Computed values

DFT-HSE06 gives La replacing Ga in amorphous Ga–O (40 at.% Ga and 60 at.% O) (mean of the individual site values) (remark: this method failed its lab check; a learned potential made the glass; the carrier often lies away from the defect) a donor level (+1/0) above Ev of 0.92 eV and a donor level (+1/0) below Ec of 2.83 eV.

r²SCAN+rVV10 gives amorphous Si0.54K0.3B0.08Na0.08O1.39 (remark: a learned potential made the glass) a dielectric constant (electronic part) of 2.16 and an ε_static of 6.52.